DFT results

Al4BP5 [R3m, rhombohedral] / GFN1-xTB (tight binding) / elastic constant C44: 35.57 GPa / Poisson's ratio (Hill average): 0.297 / Vickers hardness (empirical estimate): 5.754 GPa / longitudinal speed of sound in a polycrystal: 7.550 km/s / transverse speed of sound in a polycrystal: 4.057 km/s / elastic Debye temperature: 500.0 K
CsNa5H4F2 [Cmmm, orthorhombic] / DFT (PBEsol) / calculated band gap: 3.1 eV